Calculated properties

| Crystal | System | Method | a_iso(¹⁴N) [MHz] | Axial part b of the ¹⁴N hyperfine interaction (A∥ = a_iso + 2b) [MHz] | e²Qq/h (¹⁴N) [MHz] | Spin-up minus spin-down electron count in the atom's Voronoi cell [electrons] |
|---|---|---|---|---|---|---|
| wurtzite aluminium nitride | zinc-lithium pair (Zn_Al–Li_Al), charge 0, spin 3/2, about Cs symmetry, nucleus: N with 3 Al at 1.86 to 1.87 Å and 1 Li at 2.02 Å, 3.29 Å from the atom with the most spin | DD-PBE0 on HSE06 geometries | 5.12 | 2.29 | 0.70 | 0.182 |